Calculations on Sn substituting for Al at the Σ3 (111)[1-10] symmetric tilt grain boundary in CsCl-type RhAl (substituting on the most compressed Al site, one solute atom per 0.61 nm²) with r²SCAN (remark: not checked against measurements) yield a segregation energy from a substitutional site in bulk RhAl (negative if bound) of -0.31 eV.